## baddeleyite-type hafnium oxide, pair made of titanium on the hafnium site and sulfur on the oxygen site, charge -2, spin 1, on the O site with 3 Hf at a mean 2.08 Å, about C1 symmetry, nucleus: S with 1 Ti at 2.33 Å and 3 Hf at 2.36 to 3.07 Å, part of the defect, 2.33 Å from the atom with the most spin
DFT-HSE06 results
remark: the isotropic part lacks core polarization
³³S HFC tensor principal component (smallest in magnitude): -5.50 MHz
³³S HFC tensor principal component (intermediate in magnitude): -6.01 MHz
³³S principal hyperfine coupling constant of largest magnitude: -6.43 MHz

## an N dangling bond (backed by two Si and one Ga) with added F near the interface of Si3N4 on the polar faces of Al0.25Ga0.75N, 1.1 Å into the amorphous Si3N4 from interface 1, the metal face, (0001), of Al0.25Ga0.75N against Si3N4
TASK results
remark: one site in one model; one charge is only metastable; the glass itself may hold the carrier; a lower structure may be missing; the passivant doesn't stay bonded at the defect; the defect moves or rebonds away from this site; a nearby site is lower; a lower state of another sort isn't counted; the same calculation in HSE06 missed its lab check
E$_t$ − E$_v$ (0/-1), Al$_{0.25}$Ga$_{0.75}$N: 0.33 eV

## Al on Hf's site in a stack of amorphous HfO2 between TiN(001) electrodes, 3.2 Å from the electrode's outer plane at interface 1, in the amorphous HfO2, at a site bonded to 1 N + 5 O, 8.6×10¹³ per cm²
DFT-HSE06 results
remark: one site in one model; the defect moves or rebonds away from this site; includes a wider rearrangement of the stack; only its sign was checked against measurements
Δφ$_{bn}$ (positive if EWF rises): 0.24 eV

## alpha-alumina [#167], pair made of gallium on the aluminum site and carbon on the oxygen site, charge +1, spin 1/2, about C1 symmetry, nucleus: Al with 6 O at 1.81 to 2.00 Å, 2.93 Å from the atom with the most spin
DFT-HSE06 results
remark: this charge is never the stable one; the isotropic part lacks core polarization
²⁷Al principal hyperfine constant A$_{ii}$ (smallest in magnitude): 11.6 MHz
aluminum-27 A-tensor principal value ranked second by magnitude: 12.4 MHz
²⁷Al principal hyperfine constant A$_{ii}$ (largest in magnitude): 17.0 MHz

## cluster of 5 Sn atoms on Si(111) with each top Si atom bonded to one CH$_3$, lowest-lying isomer found, unreacted with the support
DFT-PBEsol results
remark: the same calculation in r2SCAN+rVV10 missed its lab check
energy gain per atom on clustering of isolated adatoms (positive if clustering is favourable): 2.38 eV
energy required to detach a single atom from the cluster onto the bare surface as an isolated adatom: 3.15 eV
energy required to break up into separate 3- and 2-atom clusters on the surface: 4.44 eV

## atomic O adsorbed on Si/Ti-terminated C54-TiSi2(131) (axes a < b < c)
optB88-vdW//rev-vdW-DF2 results
remark: the same calculation in rev-vdW-DF2 missed its lab check
reaction energy of formation from gaseous H$_2$O and gaseous H$_2$: -2.02 eV

## O* on Si-terminated Mo$_3$Si(110) pre-covered with 14.8 O nm⁻², slab cell with a surface area of 1.35 nm²
rev-vdW-DF2 results
remark: this method missed its lab check on clean surfaces; the surface itself rearranges; the layer rearranges into a higher form than its reference, and a lower one may exist; the layer has a lower arrangement that the search missed
reaction energy of formation from gaseous H$_2$O and gaseous H$_2$: -0.59 eV
shift in adsorption energy vs. the clean surface (positive if weaker): 0.07 eV

## self-trapped holes (a peroxide at charge +2) in amorphous Ga-Zn oxide (Ga:Zn = 5:1), on atoms within a few Å of an O site at the top of the valence band, originally bonded to Ga at 1.82 Å, Ga at 1.86 Å, Ga at 1.92 Å
HISS results
remark: a learned potential made the glass; not checked against measurements, and a related check on crystals missed; one site in one model
(2+/0) transition level below the conduction band: 3.05 eV
(2+/0) transition level above the valence band: 1.46 eV

## Ni2Si [Pnma], free-standing 1.23 nm thick (100) film, 30 atomic layers, both faces Ni-terminated and cut 0.63 Å above the next Ni layer
PBEsol on rescaled r²SCAN geometries results
remark: not checked against measurements
formation energy per atom relative to the parent bulk crystal at 0 K: 0.229 eV per atom
excess energy normalized by the nominal surface area at 0 K: 2.12 J/m2

## an extra Ar atom in amorphous Ru50Ta50, in one cell, at the highest saddle of the easiest endless path, with nearby atoms Ru 2.32, Ta 2.34, Ru 2.39, Ta 2.70 Å away, without zero-point energy
PBEsol on rescaled r²SCAN geometries results
remark: not checked against measurements; for H in metallic glasses such barriers are mostly above the measured ones; a learned potential made the glass
E$_a$,perm per atom (Ar gas reference): 8.51 eV

## Mo(NH$_2$)I$_4$* → MoI$_4$* + NH$_2$* on the Mo/N-terminated β-Mo$_2$N(001) surface
harmonic transition-state theory on RPBE//rev-vdW-DF2 results
remark: close to its periodic image, so may depend on the cell's size; only an estimate, as no saddle converged; a reactant or product has no intact minimum; further bonds break past the saddle
200 °C forward rate constant, log10(k/s⁻¹): 5.5
300 °C forward rate constant, log10(k/s⁻¹): 6.9
400 °C forward rate constant, log10(k/s⁻¹): 7.9

## intermediate of the gas-phase addition Mo((CH3)3CN)2(N(CH3)2)2 + BH3 → MoH(BH2NC(CH3)3)((CH3)3CN)(N(CH3)2)2, singlet spin state, old bonds retained alongside the new
PBE0-D3(BJ)//ωB97X-D3(BJ) results
remark: not checked against measurements
relative enthalpy ΔH at 298 K (isolated reactants taken as zero): -154.8 kJ/mol

## defective BaZrO$_3$ in the perovskite structure with 1 O vacancy and 2 Zr-site Y per 8 f.u., energetically preferred among the configurations studied, mechanically free, space group No. 25 (Pmm2)
DD-PBE0 on r²SCAN+rVV10 geometries results
remark: not checked against measurements
computed E$_{gap}$: 4.38 eV

## ferroelectric o-phase (Pca21) Hf$_{0.5}$Zr$_{0.5}$O$_2$ (001) layer between two grounded W (110) contacts, 8-cation-plane ordered-alloy film, bcc W electrodes strained to the film's in-plane lattice, abrupt monodomain model, P referenced to cubic fluorite, top electrode's interfacial plane replaced by Ta, polarization directed toward the top interface
LDA on r²SCAN+rVV10 geometries results
remark: not checked against measurements
out-of-plane electric field E$_z$ inside the film (negative if antiparallel to P): -0.4 MV/cm

## aqueous-phase Si–N bond cleavage by H2O in the silicon nitride model cluster SiF$_3$-N(SiH$_3$)$_2$, microsolvated by 2 additional waters, in pure water, associative channel
DLPNO-CCSD(T)/CBS//B3LYP-D4 plus ωB97M-V/SMD solvation results
remark: this method missed its lab check
free energy of the pre-reaction complex with respect to the isolated reactants at 25 °C: 33.2 kJ/mol
ΔG$_{TS1}$ relative to the sum of the isolated reactants (Si–O bond making, T = 25 °C): 37.1 kJ/mol
Gibbs free energy of the first intermediate (adduct) relative to the separated reactants at 25 °C: 19.0 kJ/mol
free energy of the second transition state (formation of the Si–O bond) relative to the isolated reactants at 25 °C: 52.0 kJ/mol
G(INT2, adduct) − G(separated reactants) at 25 °C: 43.2 kJ/mol
Gibbs free energy change from the isolated reactants to the third transition state (coupled Si-O cleavage and H transfer) at 25 °C: 55.1 kJ/mol

## SiO2 on GaN(1-100), Si atom (bonded to 3 O at 1.62 to 1.66 Å and 1 Si at 2.44 Å; 1.4 Å from the defect's centre; 5.7 Å into the amorphous SiO2 from the interface) at an O vacancy (charge 0; 5.5 Å into the amorphous SiO2 from the interface) in a stack
DFT-HSE06 results
remark: one small model of the interface
ground-state intrinsic atomic orbital charge q$_{IAO}$ of Si: 1.40 e

## 4H-SiC:S (P63mc, [S] = 1.3×10²¹ cm⁻³, 2.78% of Si sites), periodic array of neutral dopants, site beside 4 C (hexagonal), at the undoped r2SCAN lattice, lowest competing form, moved to the site beside 4 C (quasi-cubic), site symmetry m
DFT-r2SCAN results
remark: not checked against measurements
energy relative to the preferred form with site symmetry m: 0.02 eV
average first-shell distance around sulfur: 1.986 Å
shortest nearest-neighbour bond length at the sulfur atom: 1.805 Å
longest first-neighbour distance around the sulfur atom: 2.517 Å
magnitude of the S off-centring from the lattice site: 0.21 Å

## zincblende boron nitride, pair made of a boron vacancy and beryllium on the boron site, lowest-energy configuration for each charge state
DFT-HSE06 results
remark: the pair may not be bound; not checked against measurements
lowest eigenvalue of the elastic dipole tensor in charge state -2, with the Fermi level at the VBM (positive for lattice expansion): 7.7 eV
middle principal elastic dipole moment at charge -2, Fermi level at VBM (sign convention: positive expands the crystal): 10.3 eV
largest elastic dipole eigenvalue at charge -2, Fermi energy at the valence-band maximum (positive if the lattice expands): 18.4 eV

## amorphous gallium zinc oxide with an atomic Ga:Zn ratio of 1:1, Zn atom (bonded to 4 O; 3.31 Å from the defect) at interstitial H (charge -1; as H on metal; nearest metals Zn at 1.6 Å, Ga at 2.1 Å, Ga at 2.4 Å, Zn at 3.0 Å and Zn at 3.1 Å)
HSE06 on r²SCAN geometries results
remark: such values missed their lab check; a learned potential made the glass; usually not the lowest form at this charge
nuclear quadrupole coupling constant C_Q of ⁶⁷Zn: -16.0 MHz

## ZrO$_2$($\bar{1}$11) (monoclinic, fluorinated surface, 18.0 F/nm²), reaction Zr* + 4 F* + 4 Htfac(g) → Zr vacancy + Zr(tfac)4(g) + 4 HF(g) (tfac = trifluoroacetylacetonate) at a top Zr atom (originally bonded to 6 F; already out on the surface, 6.4 Å from its lattice site), surface: rebuilt, cell area: 1.33 nm²
rev-vdW-DF2//r²SCAN+rVV10 results
remark: r2SCAN+rVV10 missed its lab check on which materials etch; the surface has many rebuilt forms, and lower ones may exist; the surface is metastable, as it has a lower form
net reaction energy per atom removed: 2.14 eV

## a free-standing (011) film of 8 cation layers cut from polar orthorhombic (Pca21) ZrO2, polar axis c, with 1 × (O replaced by 2 F) on each face per 38 Å² cell, faces named by its polarization as cut
one-shot HSE06 on r²SCAN+rVV10 orbitals and geometries results
remark: not checked against measurements; the film left that phase as it relaxed, and what it became depends on the search; the bare film is only metastable
oxygen-to-fluorine substitution energy of the bare film per O replaced by 2 F (reactant HF, byproduct H$_2$O, negative if favorable): -2.971 eV

## H/Ge(110) at a coverage of one H on every top-layer Ge atom, etch step (*Ge)(*GeH)2GeH + N2O(g) → (*GeH)2GeH-O-*Ge + N2(g) (N2O inserting O into the Ge-Ge back bond), A$_{cell}$ = 1.36 nm²
r²SCAN+rVV10 results
remark: its k-points omit Γ, so the gap may be too wide
lowest unoccupied eigenvalue of the reacted slab, referenced to the vacuum level, with no gas-phase products present: -2.84 eV

## ordered Ga$_{0.5}$Al$_{0.5}$Sb [#115], interstitial titanium, chemically ordered alloy
DD-RSH-CAM results
remark: a lower state may be missing; spin-orbit coupling matters here, and is left out; less sure for a partly filled d or f shell; this method missed its lab check
(2+/+) double donor level above the valence band: 0.41 eV
(2+/+) double donor level below the conduction band: 0.75 eV

## wurtzite aluminum nitride, pair made of a native nitrogen interstitial and germanium on the aluminum site, charge +1, spin 1/2, about Cs symmetry, nucleus: Ge with 4 N at 1.83 to 1.86 Å, part of the defect, 1.83 Å from the atom with the most spin
r²SCAN on HSE06 geometries results
⁷³Ge NQCC (eQV_zz/h): -19.7 MHz
∫(ρ↑ − ρ↓) dV over the atom's Voronoi cell: -0.006 electrons